Computed values

- Ni₂VSi (I4/mmm): r2SCAN meta-GGA density 7.17 g/cm³, cohesive energy 5.04 eV/atom, states at Fermi level 0.68 per eV per atom
- Th2O2Se (P-3m1): r2SCAN meta-GGA density 9.64 g/cm³, cohesive energy 7.17 eV/atom, states at Fermi level 0.258 per eV per atom
- HgB₂O₃F (P3̄): r²SCAN+rVV10 density 5.53 g/cm³, energy above competing phases 29 meV/atom, cohesive energy 5.46 eV/atom
- BaPtSn (Pnma): r2SCAN meta-GGA density 9.46 g/cm³, energy above competing phases 101 meV/atom, cohesive energy 4.52 eV/atom, states at Fermi level 0.31 per eV per atom